Calculated properties

Compound  Case  Theory  Remark  Static permittivity perpendicular to c (at fixed strain)  Static permittivity along c (at fixed strain)
wurtzite GaN with Ca on 8.33% of the cation sites and Si on 8.33% of the cation sites  (0001) film at -2% biaxial strain, one quasi-random Ga40Ca4Si4N48 cell  PBEsol  not checked against measurements  10.12  11.55
wurtzite-structure GaN containing 25 at.% calcium and 25 at.% zirconium relative to total cations  zero external stress, random alloy modelled by one Ga24Ca12Zr12N48 SQS  HSE06  not checked against measurements  11.42  14.43
wurtzite AlN doped with 8.33% In on the cation sites  zero external stress, random alloy modelled by one Al44In4N48 SQS  r²SCAN+rVV10  -  8.07  9.46
wurtzite Al0.67Sc0.33N doped with 8.33% Y on the cation sites  (0001) film, 0% biaxial strain, one Al28Sc16Y4N48 SQS  LDA  not checked against measurements  10.47  14.87
wurtzite Al0.67Sc0.33N doped with 16.7% Y on the cation sites  (0001) film, -2% biaxial strain, one Al24Sc16Y8N48 SQS  LDA  not checked against measurements  10.91  14.88
oxygen-doped wurtzite Al0.75Sc0.25N (12.5% of the anion sites) with 4.17% compensating cation vacancies  zero external stress, random alloy modelled by one Al34Sc12N42O6 SQS  r2SCAN  -  8.76  11.66
wurtzite AlN doped with 8.33% Yb on the cation sites  zero external stress, random alloy modelled by one Al44Yb4N48 SQS  r²SCAN+rVV10  -  8.23  10.01
wurtzite AlN with In on 12.5% of the cation sites and La on 12.5% of the cation sites  stress-free, one quasi-random Al36In6La6N48 cell  LDA  -  11.41  13.67
wurtzite-structure AlN containing 8.33 at.% magnesium and 8.33 at.% hafnium relative to total cations  (0001) film, -2% biaxial strain, one Al40Mg4Hf4N48 SQS  r2SCAN  not checked against measurements  8.09  10.23
Al0.83Sc0.17N in the wurtzite structure with 2.08% of its cations and 2.08% of its nitrogen atoms removed to form compensating vacancies  zero external stress, random alloy modelled by one Al39Sc8N47 SQS  LDA  -  9.27  12.06
wurtzite Al0.83Sc0.17N with Lu on 8.33% of the cation sites  stress-free, one quasi-random Al36Sc8Lu4N48 cell  PBEsol  -  9.55  12.64
w-AlN with 2.08% P on the anion sublattice  no external stress, supercell composition Al48PN47  PBEsol  -  8.44  10.11